## gaseous MoHF5, name: pentafluorohydridomolybdenum
ωB97X-D3(BJ) results
zero-point energy: 0.577 eV
lowest harmonic wavenumber: 84 cm-1
highest harmonic wavenumber: 2120 cm-1

## gaseous RhOI⁻, quartet, anion of: iodooxorhodium
ωB97X-D3(BJ) results
zero-point energy: 0.075 eV

## gaseous BCl2(OSiH3), name: dichloro(siloxy)borane
ωB97X-D3(BJ) results
zero-point energy: 1.019 eV
lowest harmonic wavenumber: 88 cm-1
highest harmonic wavenumber: 2294 cm-1

## gaseous Y(NH2)2⁻, singlet, anion of: diamidoyttrium
ωB97X-D3(BJ) results
zero-point energy: 1.255 eV
lowest harmonic wavenumber: 85 cm-1
highest harmonic wavenumber: 3608 cm-1

## gaseous Te(vinyl)Cl⁺, doublet, cation of: chloro(vinyl)tellurium
ωB97X-D3(BJ) results
zero-point energy: 1.184 eV
lowest harmonic wavenumber: 127 cm-1
highest harmonic wavenumber: 3270 cm-1

## gaseous AlH2(vinyl)⁺, doublet, cation of: dihydrido(vinyl)aluminium
ωB97X-D3(BJ) results
zero-point energy: 1.428 eV
lowest harmonic wavenumber: 128 cm-1
highest harmonic wavenumber: 3186 cm-1

## gaseous Bi(NMe2)2⁺, singlet, cation of: bis(dimethylamido)bismuth
ωB97X-D3(BJ) results
zero-point energy: 4.508 eV

## gaseous ZnCl2(thf)⁻, doublet, anion of: dichloro(tetrahydrofuran)zinc
ωB97X-D3(BJ) results
zero-point energy: 3.294 eV

## gaseous WO2H(OiPr)⁺, doublet, cation of: hydrido(isopropoxo)dioxotungsten
ωB97X-D3(BJ) results
zero-point energy: 2.979 eV

## gaseous Rh(EtCp)2⁺, singlet, cation of: bis(ethylcyclopentadienyl)rhodium
ωB97X-D3(BJ) results
zero-point energy: 7.797 eV

## gaseous Ni(CO)⁻, doublet, anion of: carbonylnickel
ωB97X-D3(BJ) results
zero-point energy: 0.197 eV

## gaseous PtS, name: platinum monosulfide
ωB97X-D3(BJ) results
zero-point energy: 0.033 eV
harmonic wavenumber: 540 cm-1

## gaseous WSF3, name: trifluorosulfidotungsten
ωB97X-D3(BJ) results
zero-point energy: 0.219 eV
lowest harmonic wavenumber: 118 cm-1
highest harmonic wavenumber: 705 cm-1

## gaseous RhCp(CO)(PF3)⁻, doublet, anion of: carbonyl(cyclopentadienyl)(trifluorophosphine)rhodium
ωB97X-D3(BJ) results
zero-point energy: 2.719 eV

## gaseous ScH(vinyl)2, name: hydridodivinylscandium
ωB97X-D3(BJ) results
zero-point energy: 2.366 eV

## gaseous PHCl2, name: dichlorophosphine
ωB97X-D3(BJ) results
zero-point energy: 0.342 eV